1. SrPdZnGa2(1 0 0) surface (space group I-4m2, tetragonal), 8.7-Å-thick slab: r2SCAN mean nearest-neighbour (NN) spacing 2.632 Å, geometric slab thickness excluding atomic radii 7.115 Å, shortest nearest-neighbor distance 2.502 Å
2. ordered PbS0.75Se0.25 (space group Pmm2, orthorhombic), neutral Se-site vacancy (VSe), periodic cell with 32 atoms: r2SCAN+rVV10 computed energy of the lowest unoccupied state relative to the highest occupied state 0.000 eV
3. Ti5Ta (space group P-62m), V substituting for Ta, 1 in 6: HSE06 near-Fermi-level density of states (DOS, window half-width ≈ 0.4 eV) 0.959 states/eV per atom
4. Ni3N (space group P6322), (11-20) surface, 6.8 Å film: r2SCAN+rVV10 near-Fermi-level density of states (DOS, window half-width ≈ 0.2 eV) 0.680 states/eV per atom
5. Ca3YZr2N6 (space group C2/m, monoclinic): r2SCAN+D3(BJ) near-Fermi-level density of states (DOS, window half-width ≈ 0.4 eV) 0.569 states/eV per atom
6. hexagonal Ni3In, Pt dopant on a Ni site (PtNi), substituted fraction x = 1/18: r2SCAN (remark: doubtful) net magnetic moment of the simulation cell (spin only) 4.713 μB
7. NaAcTe2(11-20) surface (space group R-3m, rhombohedral), 9.4-Å-thick slab: r2SCAN ionization potential (IP) 4.63 eV
8. InGa5AlSb7 (space group Cm, monoclinic), neutral Sb-site vacancy (VSb) (site 5 of 7), 42-atom supercell, referenced to the pure elements: r2SCAN (remark: doubtful) ΔE_f 2.08 eV
9. Sn4GeTe5 (space group R-3m), (11-20) surface, 8.8 Å film: r2SCAN EA 3.97 eV
10. PdAuSnBi(11-20) surface (space group P3m1, trigonal), 6.4-Å-thick slab: HSE06 E_vac − E_F 4.41 eV
11. chalcopyrite MgSiAs2, Bi dopant on a Mg site (BiMg), substituted fraction x = 1/16: r2SCAN unit-cell parameter a 5.975 Å, c-axis lattice parameter 10.58 Å, ⟨d⟩ from the doped site to its 4 NNs 2.849 Å, relative variation of the volume per atom 0.920 %
12. huntite-type LaFe3B4O12, neutral Fe-site vacancy (VFe), periodic cell with 40 atoms: LDA (remark: not the ground state) net magnetic moment of the simulation cell (spin only) 22 μB, max. atomic spin moment m_s 4.076 μB